Computed values

rev-vdW-DF2 with spin-orbit coupling run on 5-layer stack of WSe2 in AbA BcB CbC BaB AbA stacking, sites lettered from the bottom, anions in capitals (remark: not checked against measurements) finished: valence band maximum relative to the vacuum above (at Γ) = -5.067 eV, share of the valence band maximum on layer 1 from the bottom = 2 %, share of the valence band maximum on layer 2 from the bottom = 13 %, share of the valence band maximum on layer 3 from the bottom = 33 %, share of the valence band maximum on layer 4 from the bottom = 41 %, share of the valence band maximum on layer 5 from the bottom = 12 %
HSE06 on r2SCAN+rVV10 geometries run on 5-layer stack of WS2 in AbA CaC BcB AbA BaB stacking, sites lettered from the bottom, anions in capitals (remark: not checked against measurements) finished: valence band maximum relative to the vacuum above (at Γ) = -5.456 eV, share of the valence band maximum on layer 1 from the bottom = 14 %, share of the valence band maximum on layer 2 from the bottom = 41 %, share of the valence band maximum on layer 3 from the bottom = 32 %, share of the valence band maximum on layer 4 from the bottom = 12 %, share of the valence band maximum on layer 5 from the bottom = 2 %
rev-vdW-DF2 run on two-quintuple-layer α-In2Se3 slab with stacking sequence AbBcA-BaCcB and both tetrahedral sides turned away from the van der Waals gap, under a vertical pressure of 0.5 GPa, sites lettered from the bottom, anions in capitals (remark: not checked against measurements; a layer's own planes slip at some shifts, so it may keep its form only by symmetry) finished: valence band maximum relative to the vacuum above = -5.199 eV, conduction band minimum relative to the vacuum above = -4.752 eV
r2SCAN+rVV10 run on an antiparallel bilayer of HfSe2 in AbC AcB stacking, under a vertical pressure of 1 GPa, sites lettered from the bottom, anions in capitals (remark: not checked against measurements) finished: valence band maximum relative to the vacuum above (at Γ) = -5.833 eV, share of the valence band maximum on layer 1 from the bottom = 75 %, share of the valence band maximum on layer 2 from the bottom = 25 %, conduction band minimum relative to the vacuum above (at M) = -4.966 eV, share of the conduction band minimum on layer 1 from the bottom = 6 %, share of the conduction band minimum on layer 2 from the bottom = 94 %
rev-vdW-DF2 with spin-orbit coupling run on a 4-layer stack of InSe in AbbA BccB CaaC AccA stacking, sites lettered from the bottom, anions in capitals (remark: not checked against measurements) finished: valence band maximum relative to the vacuum above (at 0.15 of the way from Γ to K) = -5.616 eV, share of the valence band maximum on layer 1 from the bottom = 17 %, share of the valence band maximum on layer 2 from the bottom = 36 %, share of the valence band maximum on layer 3 from the bottom = 33 %, share of the valence band maximum on layer 4 from the bottom = 14 %, conduction band minimum relative to the vacuum above (at Γ) = -5.032 eV
r2SCAN+rVV10 run on SnS-type GeSe monolayer, at +4% biaxial strain, relaxed from a polar start (remark: not checked against measurements) finished: valence band maximum relative to the vacuum above (at Γ) = -5.313 eV, conduction band minimum relative to the vacuum above (at 0.76 of the way from Γ to X) = -3.482 eV
DFT-LDA run on 3-layer stack of WSi2N4 in AbBcBbA CaAbAaC AbBcBbA stacking, sites lettered from the bottom, anions in capitals (remark: not checked against measurements) finished: valence band maximum relative to the vacuum above = -5.175 eV, conduction band minimum relative to the vacuum above = -3.278 eV
rev-vdW-DF2 with spin-orbit coupling run on an antiparallel bilayer of ZrSe2 in AbC AcB stacking, at +4% biaxial strain, sites lettered from the bottom, anions in capitals (remark: not checked against measurements) finished: valence band maximum relative to the vacuum above (at Γ) = -5.846 eV, share of the valence band maximum on layer 1 from the bottom = 67 %, share of the valence band maximum on layer 2 from the bottom = 33 %, conduction band minimum relative to the vacuum above (at M) = -5.229 eV, share of the conduction band minimum on layer 1 from the bottom = 16 %, share of the conduction band minimum on layer 2 from the bottom = 84 %
r2SCAN+rVV10 run on 1L WSSe (Se-W-S, Se side down) on 1L WSe2 in the AbA CbC configuration, sites lettered from the bottom, anions in capitals, strained to a common lattice (remark: not checked against measurements) finished: valence band maximum relative to the vacuum above (at Γ) = -5.855 eV, share of the valence band maximum on layer 1 from the bottom = 18 %, share of the valence band maximum on layer 2 from the bottom = 82 %, conduction band minimum relative to the vacuum above (at K) = -4.349 eV, share of the conduction band minimum on layer 1 from the bottom = 0.00 %, share of the conduction band minimum on layer 2 from the bottom = 100 %
optB86b-vdW run on 5-layer stack of BN in Ab Ca Ab Ca Ac stacking, sites lettered from the bottom, anions in capitals (remark: not checked against measurements) finished: valence band maximum relative to the vacuum above = -6.009 eV, conduction band minimum relative to the vacuum above = -1.707 eV
HSE06 on r2SCAN+rVV10 geometries run on single HfSe2 sheet placed on a single polar sheet of CuInP2Se6, √3×√3 on 1×1 cells, rotated by 30°, the polar layer strained to fit, the polar layer's dipole away from HfSe2, which lies on its side without the Cu (remark: not checked against measurements) finished: valence band maximum relative to the vacuum above (at Γ in the supercell's folded zone) = -6.108 eV, share of the valence band maximum on layer 1 from the bottom = 0.00 %, share of the valence band maximum on layer 2 from the bottom = 100 %, conduction band minimum relative to the vacuum above (at M in the supercell's folded zone) = -4.827 eV, share of the conduction band minimum on layer 1 from the bottom = 1 %, share of the conduction band minimum on layer 2 from the bottom = 99 %
optB86b-vdW run on α-In2Se3-like Ga2S3 homobilayer in AcBbA BcCaB registry (bottom layer tetrahedral side up, top layer tetrahedral side down), sites lettered from the bottom, anions in capitals (remark: not checked against measurements) finished: valence band maximum relative to the vacuum above = -6.927 eV, conduction band minimum relative to the vacuum above = -5.375 eV
rev-vdW-DF2 with spin-orbit coupling run on 5-layer stack of MoS2 in AbA CaC AbA BaB AcA stacking, sites lettered from the bottom, anions in capitals (remark: not checked against measurements) finished: valence band maximum relative to the vacuum above (at Γ) = -5.603 eV, share of the valence band maximum on layer 1 from the bottom = 3 %, share of the valence band maximum on layer 2 from the bottom = 17 %, share of the valence band maximum on layer 3 from the bottom = 34 %, share of the valence band maximum on layer 4 from the bottom = 34 %, share of the valence band maximum on layer 5 from the bottom = 11 %
r2SCAN+rVV10 run on an antiparallel bilayer of WS2 on MoS2 in AbA BaB stacking, sites lettered from the bottom, anions in capitals, strained to a common lattice (remark: not checked against measurements) finished: valence band maximum relative to the vacuum above (at Γ) = -5.604 eV, share of the valence band maximum on layer 1 from the bottom = 40 %, share of the valence band maximum on layer 2 from the bottom = 60 %, conduction band minimum relative to the vacuum above (at K) = -4.357 eV, share of the conduction band minimum on layer 1 from the bottom = 100 %, share of the conduction band minimum on layer 2 from the bottom = 0.00 %
HSE06 on r2SCAN+rVV10 geometries run on parallel bilayer of GaS on H-MoTe2 in AbA BccB stacking, sites lettered from the bottom, anions in capitals, strained to a common lattice (remark: not checked against measurements) finished: valence band maximum relative to the vacuum above (at K) = -5.228 eV, share of the valence band maximum on layer 1 from the bottom = 100 %, share of the valence band maximum on layer 2 from the bottom = 0.00 %, conduction band minimum relative to the vacuum above (at K) = -3.763 eV, share of the conduction band minimum on layer 1 from the bottom = 100 %, share of the conduction band minimum on layer 2 from the bottom = 0.00 %
rev-vdW-DF2 with spin-orbit coupling run on 4-layer stack of GaS in AbbA BccB AbbA BccB stacking, sites lettered from the bottom, anions in capitals (remark: not checked against measurements) finished: valence band maximum relative to the vacuum above (at 0.10 of the way from Γ to K) = -5.925 eV, share of the valence band maximum on layer 1 from the bottom = 13 %, share of the valence band maximum on layer 2 from the bottom = 37 %, share of the valence band maximum on layer 3 from the bottom = 36 %, share of the valence band maximum on layer 4 from the bottom = 14 %, conduction band minimum relative to the vacuum above (at Γ) = -4.179 eV